Calculated properties

Formula	Symmetry	System	Theory	Remark	Result
orthorhombic Al4P3As	Pmm2	-	HISS	-	calculated largest energy gap near the Fermi level 2.342 eV; calculated electronic gap between occupied and empty levels 2.342 eV
orthorhombic Hf2Nb2CN2	Imm2	(0 1 0) surface plane, 11.1 Å thick film	DFT-PBEsol	-	DOS near E_F (about ±0.2 eV) 0.407 states/eV per atom
A15 Mo3Pt	-	Pt-site Sn, 1 of 8 replaced	DFT (LDA)	doubtful: it includes the strain energy of another functional's geometry	ΔE_sub 0.8 eV
tetragonal Fe2CuAl3	P4/mmm	-	MACE-MPA-0 (machine-learned potential)	-	mean atomic volume 12 A^3/atom
NaO3Cl	P213	(001) surface, 9.9 Å film	DFT-PBEsol	-	EA 1.3 eV
tetragonal Pb4CdS5	I4	(1 1 0) surface plane, 19.4 Å thick film	TM	-	EA 3.2 eV
CaCu2Zn2	I4/mmm	(100) surface, 8.2 Å film	DFT-PBEsol	-	DOS near E_F (about ±0.2 eV) 0.441 states/eV per atom
trigonal CsMgTlCl6	P312	(11-20) surface plane, 6.6 Å thick film	DFT-PBEsol	-	EA 5.2 eV
PtPd4	I4/m	-	MACE-MPA-0 (machine-learned potential)	-	formation enthalpy 0.0 eV atom⁻¹
Ni2GaO4	I41/amd	-	MS-PBEl	-	DOS near E_F (about ±0.4 eV) 0.395 states/eV per atom; near-E_F spin polarization 99.67 %; largest atomic spin magnetic moment 1.329 Bohr magnetons
Mo4S4Se3Te	P1	As substituting for S (site 1 of 4), 1 in 8	HSE06+D3(BJ)	-	ΔE_sub 1.7 eV
rhombohedral Th3N4	R-3m	N-site P (3-fold site), 6.25% P-doped	hybrid DFT (HSE06)	-	a 3.893 Å; lattice parameter c 27.93 Å; mean dopant–neighbour distance over the 3 closest atoms 2.820 Å; change in average atomic volume 3.918 %